DFT results

DFT (r2SCAN) gives L10 iron palladium (P4/mmm) a ratio of the second-largest to the largest principal plasma energy of 0.96, a solar absorption efficiency of a flat surface of 35 %, a visible light transmittance of a film 10 nm thick of 23 %, a plasmonic figure of merit −ε′/ε″ at 633 nm of 0.38, a spectral reflectance at 633 nm of 63 % and a reflectance difference between polarizations at 633 nm of 8 points.
r2SCAN+rVV10 predicts that InSn3Bi (P21/m) has a ratio of the second-largest to the largest principal plasma energy of 0.97, a solar absorption efficiency of a flat surface of 19 %, a visible light transmittance of a film 10 nm thick of 12 %, a plasmonic figure of merit −ε′/ε″ at 1550 nm of 0.60, a spectral reflectance at 1550 nm of 84 % and a reflectance difference between polarizations at 1550 nm of 4 points.
DFT (r2SCAN) predicts that Au4Si (I-42m) has a ratio of the second-largest to the largest principal plasma energy of 0.80, a solar absorption efficiency of a flat surface of 37 %, a visible light transmittance of a film 10 nm thick of 20 %, a plasmonic figure of merit −ε′/ε″ at 633 nm of 0.34, a spectral reflectance at 633 nm of 64 % and a reflectance difference between polarizations at 633 nm of 13 points.
DFT (r2SCAN) gives α-titanium(III) oxide (wavelength: 1000, thickness: 10) (remark: only rough, in a semimetal) a ratio of the second-largest to the largest principal plasma energy of 1.